Simulation summary

At the r2SCAN+rVV10//rev-vdW-DF2 level, the surface reaction BHN(C(CH3)(NCH3))(CH3)(ads) → Me-amd(ads) + BH(ads) on Ru(0001) (Me-amd: N,N'-dimethylacetamidinate) (remark: not checked against measurements) shows a reaction energy with each species adsorbed separately of 0.65 eV.
According to HSE06-D3(BJ)//r2SCAN+rVV10, the reaction O-[C6H15Si]* + MoCl5 → O-MoCl4* + [C6H15Si]Cl at a full inhibitor layer of butyl(dimethylamino)dimethylsilane (bound by SiMe2(nBu)(NMe2) + H* → SiC6H15* + C2H7N; 2.7 per nm²) on a-Al2O3 with a surface OH coverage of 7.2 per nm² (A = 1.11 nm² per cell) (remark: not checked against measurements; one patch of a glass that a learned potential made; the separated products may be too high; the slab has a lower form) has a reaction energy to the fully separated products, referenced to the separated reactants of -0.52 eV.
At the r2SCAN+rVV10 level, the reaction Ta-N + HF → Ta-F + H-N of one molecule with one Ta-N bond in Ta3N5 glass (on average for 3 bonds taken as representative) (remark: this method missed its lab check on reaction energies; a learned potential made the glass; the search is unsure in glasses with a metal; many such bonds gave no path; at some sites the attacked bond doesn't fully break; at some sites the search may have missed a lower form) shows a product-state energy with the free molecule plus empty glass as the zero of energy (negative = more stable) of -0.17 eV.
According to RPBE//rev-vdW-DF2, the reaction cyclo[CH2CH2CH2CH2CHCH]* → cyclo[CH2CH2CH2CHCHCH]* + H* on Co(0001) (remark: not checked against measurements) has a reaction energy with each species adsorbed separately of -0.17 eV.
At the r2SCAN+rVV10 level, the reaction O-H* + SiMe3(NMe2) → O-SiMe3* + HNMe2 (first ligand exchange) on dried amorphous SiO2, with strained, exposed Si and 1.4 free OH per nm² (A = 1.45 nm² per surface cell) (remark: not checked against measurements; one patch of a glass that a learned potential made) shows a reaction energy with both reactants and products at infinite separation of -1.04 eV, a pre-desorption reaction energy, from separated reactants to adsorbed products of -1.52 eV and an energy of desorption of the gaseous product of 0.49 eV.
At the rev-vdW-DF2//r2SCAN+rVV10 level, the reaction AsH2* + H* → AsH* + H2(g) (elimination from an adsorbed fragment; the group's H leaves with the other site's H) at the two atoms of one dimer (Ge-AsH2 and Ge-H) on otherwise H-covered Si(001)-2×1 (2.36 nm² cell) (remark: not checked against measurements) shows a reaction energy to separated products at the most favorable site found of 0.73 eV.
At the RPBE//rev-vdW-DF2 level, the conversion of adsorbed TiI2 and adsorbed hydrogen into adsorbed TiI and adsorbed HI on N/Ti-terminated TiN(100) (remark: this method puts whole depositions too far uphill) shows a reaction energy with each species adsorbed separately of 2.28 eV.
According to RPBE//rev-vdW-DF2, the surface reaction WOCl4_ads → WOCl3_ads + Cl_ads on single-crystal W(110) (remark: this method puts whole depositions too far uphill) has a reaction energy with each species adsorbed separately of -1.40 eV.
At the RPBE//rev-vdW-DF2 level, the reaction Zn(iPr-amd)* → Zn* + iPr-amd* on Cu(111) (iPr-amd: N,N'-diisopropylacetamidinate) (remark: this method puts whole depositions too far uphill) shows a reaction energy with each species adsorbed separately of 1.13 eV.
According to r2SCAN+rVV10//rev-vdW-DF2, the reaction Mo(PhEt)* → Mo* + PhEt* on Mo(110) precovered with 8.0 O per nm² (1.12 nm² cell, PhEt: ethylbenzene) (remark: this method puts whole depositions too far uphill; the layer rearranges into a higher form than its reference, and a lower one may exist) has a reaction energy with each species adsorbed separately of 0.30 eV.
According to RPBE//r2SCAN+rVV10, the etch step Cl2(g) → 2 Cl (each on 3 Ta) (Cl2 breaking its Cl-Cl bond) on uncovered Ta(110) surface (surface area of 1.23 nm² per cell) (remark: not checked against measurements) has a ΔE_rxn (separated reactants → product) of -5.69 eV.
According to r2SCAN+rVV10//rev-vdW-DF2, the reaction Al(N(CH3)2)3I* → Al(N(CH3)2)2I* + N(CH3)2* on Al-terminated θ-CuAl2(001) (remark: this method puts whole depositions too far uphill) has a reaction energy with each species adsorbed separately of -0.35 eV.
According to RPBE//rev-vdW-DF2, the reaction Rh(acac)3* + O* → Rh(acac)2* + CH3C(O)2CHC(CH3)O* on Rh(111) (acac: acetylacetonate) (remark: this method puts whole depositions too far uphill) has a reaction energy with each species adsorbed separately of 0.37 eV.
According to rev-vdW-DF2, the reaction CH3CH2CH3* → CH3CHCH3* + H* on Al-terminated γ-TiAl(110) (remark: not checked against measurements) has a reaction energy with each species adsorbed separately of 0.20 eV.
According to optB88-vdW//r2SCAN+rVV10, the reaction Ru(C6H6)(chd) → Ru(C6H6)* + chd (Ru(C6H6)(chd) = (benzene)(1,3-cyclohexadiene)ruthenium) on W native oxide, modeled as a-WO3 with 4.1 OH/nm² (A = 1.46 nm² per cell) (remark: not checked against measurements; its electronic state is in doubt; may be too low, as electrons probably enter the slab's coarsely sampled conduction band; one patch of a glass that a learned potential made) has a reaction energy to the fully separated products, referenced to the separated reactants of 0.41 eV.
At the rev-vdW-DF2 level, NH3_ads + I_ads → NH2_ads + HI_ads on the Si termination of hexagonal MoSi2(10-11) (remark: not checked against measurements; the surface itself rearranges) shows a reaction energy with each species adsorbed separately of 0.95 eV.
At the r2SCAN+rVV10//rev-vdW-DF2 level, dissociation of adsorbed SiHCl2 into adsorbed SiHCl and an adsorbed Cl atom on Si-terminated MnP-type RhSi(011) (axes b < a < c) (remark: not checked against measurements) shows a reaction energy with each species adsorbed separately of -0.27 eV.
At the rev-vdW-DF2 on r2SCAN+rVV10 geometries level, the reaction Al-N + H2 → Al-H + H-N of one molecule with one Al-N bond in AlN glass (for one 2.04 Å bond chosen for a low-energy transition state, attacked Al bonded to 4 N, leaving N bonded to 4 Al at 87°, 114° and 116° to that bond) (remark: the same calculation in r2SCAN+rVV10 missed its lab check on reaction energies; a learned potential made the glass; the search is unsure in glasses with a metal) shows a product-state energy with the free molecule plus empty glass as the zero of energy (negative = more stable) of 0.37 eV.
At the r2SCAN+rVV10//rev-vdW-DF2 level, the reaction SiOC(CH3)(CHC(CH3)(O))* → acac* + Si* on Ir(211) (acac: acetylacetonate) (remark: not checked against measurements) shows a reaction energy with each species adsorbed separately of 0.31 eV.
At the optB88-vdW//rev-vdW-DF2 level, the reaction Ti(CH3CH(CH3)O)* → Ti* + CH3CH(CH3)O* on Si-terminated C54-TiSi2(111) (remark: this method puts whole depositions too far uphill) shows a reaction energy with each species adsorbed separately of 0.96 eV.
At the optB88-vdW//rev-vdW-DF2 level, the reaction Pt(cyclo[C(CH2)CHCHCHCH])* → Pt* + cyclo[C(CH2)CHCHCHCH]* on Si-terminated PtSi(011) (axes b < a < c) (remark: this method puts whole depositions too far uphill) shows a reaction energy with each species adsorbed separately of 0.44 eV.
According to HSE06-D3(BJ)//r2SCAN+rVV10, the reaction SiMe2Cl2 → SiC2H6Cl* + Cl* (SiMe2Cl2 = dichlorodimethylsilane) on amorphous Si3N4 with 4.3 NH2 and 4.3 NH per nm² (1.16 nm² cell) (remark: not checked against measurements; its edge-sharing tetrahedra may be unusually reactive; one patch of a glass that a learned potential made; the slab has a lower form) has a ΔE, separated reactants → adsorbed products of -1.03 eV.
According to RPBE//rev-vdW-DF2, the reaction SiH3N(C(CH3)(NCH3))(CH3)* → SiH2N(C(CH3)(NCH3))(CH3)* + H* on Ru/Si-terminated CsCl-type RuSi(110) (remark: not checked against measurements) has a reaction energy with each species adsorbed separately of -0.20 eV.
According to RPBE//rev-vdW-DF2, C6* chain scission to 2 CCC* over Si-terminated NiSi2(111) (chain-C6: a chain of bare carbon atoms) (remark: not checked against measurements; the surface itself rearranges) has a reaction energy with each species adsorbed separately of 1.06 eV.
At the rev-vdW-DF2//r2SCAN+rVV10 level, the reaction Si (adatom) + Al (top layer) → Si (top layer) + Al (adatom) (an adatom's exchange into the top layer) on clean (10-10) surface of AlN (A = 1.23 nm² per surface cell) (remark: not checked against measurements) shows a reaction energy, E(products) − E(reactants) of 0.07 eV.
According to rev-vdW-DF2, Ir–ligand bond breaking in Ir(CH3CH(CH2)CH3)F5* to produce IrF5* + CH3CH(CH2)CH3* on the Al/Ir-terminated IrAl(110) slab (remark: this method puts whole depositions too far uphill; a bond is so stretched that an adsorbate may be little more than its pieces) has a reaction energy with each species adsorbed separately of -0.40 eV.
At the optB88-vdW//r2SCAN+rVV10 level, the reaction [C4H9O3P]H* + Hf(MeCp)2Me(OMe) → [C4H9O3P]Hf(MeCp)2(OMe)* + CH4 (Hf(MeCp)2Me(OMe) = methoxo(methyl)bis(methylcyclopentadienyl)hafnium) at a full inhibitor layer of butylphosphonic acid (bound by BuPO3H2 + OH* → PC4H10O3* + H2O; 3.3 per nm²), less one molecule per cell, on a-HfO2 with a surface OH coverage of 6.7 per nm² (A = 1.19 nm² per cell) (remark: not checked against measurements; one patch of a glass that a learned potential made) shows a ΔE, separated reactants → adsorbed products of -2.67 eV and a reaction energy to the fully separated products, referenced to the separated reactants of -2.37 eV.
At the rev-vdW-DF2 on r2SCAN+rVV10 geometries level, the reaction Si-H + H2 → Si-H + H2 of one molecule with one Si-H bond in hydrogenated amorphous silicon carbide (SiC:H) with 42% H (modelled as Si40C44H60) (at one 1.48 Å bond picked as typical, with the attacked Si bonded to H at 1.48, C at 1.84, C at 1.88 and C at 1.95 Å, and the leaving H to 1 Si) (remark: the same calculation in r2SCAN+rVV10 missed its lab check on reaction energies; the glass is a bond-switching model; an exchange, so it measures only a rearrangement of the glass) shows a reaction energy (relative to the gas-phase molecule and pristine glass, by-product in the gas phase, negative if exothermic) of 0.00 eV.
At the rev-vdW-DF2//r2SCAN+rVV10 level, the reaction Si-H* + HfCp(OMe)3 → Si-OMe* + HfH(C5H5)(OMe)2 (HfCp(OMe)3 = (cyclopentadienyl)trimethoxohafnium) on Si(100)-(2×1):H with one H per dimer atom (A = 1.18 nm² per cell) (remark: not checked against measurements) shows a ΔE, separated reactants → adsorbed products of -0.02 eV, a reaction energy to the fully separated products, referenced to the separated reactants of 0.65 eV and an energy required to desorb the gaseous product of 0.67 eV.
According to RPBE//rev-vdW-DF2, dissociation of adsorbed SiCl2I into SiClI* and Cl* on Si-terminated NbSi2(10-12) (remark: not checked against measurements) has a reaction energy with each species adsorbed separately of -0.22 eV.
At the r2SCAN+rVV10//rev-vdW-DF2 level, the reaction SiI3OC(CH3)(CHC(CH3)(O))* → SiI2OC(CH3)(CHC(CH3)(O))* + I* on Ni/Si-terminated NiSi(111) (remark: not checked against measurements; a lower, chelated state may have been missed) shows a reaction energy with each species adsorbed separately of -1.80 eV.
According to optB88-vdW//r2SCAN+rVV10, the reaction Hf(NMe2)4 → Hf(NMe2)3* + NMe2* (Hf(NMe2)4 = tetrakis(dimethylamido)hafnium) at a full inhibitor layer of bis(dimethylamino)dimethylsilane (bound by SiMe2(NMe2)2 + H* → SiC4H12N* + C2H7N; 1.4 per nm²) on Cu2O(100) with 5.6 bridging OH/nm² (model of native copper oxide) (A = 1.43 nm² per cell) (remark: not checked against measurements; in the adsorbed product the ligand only bridges to the surface) has a ΔE, separated reactants → adsorbed products of 0.66 eV.